Task: estimate the optB88-vdW//rev-vdW-DF2 result for CH$_3$NC(CH$_3$)O(ads) → CH$_3$C(O)NCH$_2$(ads) + H(ads) on the Rh(111) surface (remark: not checked against measurements).
Answer: reaction energy (each species adsorbed separately) -0.06 eV